According to r²SCAN, the (001) face of Al2Si2O7 (#15) (8.8 Å slab) has an average nearest-neighbor distance ⟨d_NN⟩ of 1.633 Å, a height difference between the highest and lowest nuclei in the film of 7.147 Å and a shortest interatomic distance of 1.586 Å.
At the PET-OMAD-S (machine-learned potential) level, the hafnium zirconium titanium nitride HfZrTiN3 (#44) shows a lowest zone-center optical phonon frequency (negative if imaginary) of 151.9 1/cm.
At the GGA-PBEsol level, the (010) surface of TiNbO4 (Cmmm) (13.5 Å film) shows a density of states within about 0.2 eV of the Fermi energy of 0.564 states/eV per atom.
At the GGA-PBEsol level, a (110) slab of Na-Bi compound NaBi (approx. thickness: 12 Å, orientation: {100} (parent cubic basis), substitution: Ag for outermost Na) (remark: doubtful) shows a density of states within about 0.2 eV of the Fermi energy of 0.569 states/eV per atom.
According to PET-MAD-S 1.6 (machine-learned potential), the (0001) face of 2H-germanium (H-capped slab of thickness 13.2 Å) has a γ (relative to bulk and molecular H2) of 0.346 J/m^2.
At the GGA-PBE level, a neutral missing Cu atom in magnesium copper oxide MgCuO2 (#141) (32 atoms per supercell, pure elements as reference) (remark: doubtful: it includes the strain energy of another functional's geometry) shows a formation energy E_f of 0.3 eV.
According to GGA-PBEsol, Nb-site Hf in TaNbAsP (#44) (1 out of 9) has a density of states within about 0.4 eV of the Fermi energy of 0.249 states/eV per atom.
According to rev-vdW-DF2, a 2D sheet of LuTlPI (#160) (1L) has an average nearest-neighbor distance ⟨d_NN⟩ of 2.861 Å, a vertical distance between the top and bottom atoms of 5.199 Å and a lattice parameter a of 4.050 Å.
At the GGA-PBEsol level, Cd4Te2SeS (#111) shows a bulk modulus B of 49 GPa.
According to GGA-PBEsol, the (11-20) face of VTiCN (#160) (7.4 Å slab) has a γ_surf of 3.1 J/m^2.
At the PET-MAD-S 1.6 (machine-learned potential) level, a neutral Se-on-S antisite in CuAlSSe (Cm) (under -2.25% of biaxial strain in the (11-20) plane (on the ordered crystal's own axes), 36-atom cell, from the pure elements) shows a formation energy E_f of 0.6 eV.
According to PET-OMAD-S (machine-learned potential), Al-site Zn in Ga4Al2P5N (#5) (1 out of 6) has a substitution energy E_sub of 1.4 eV.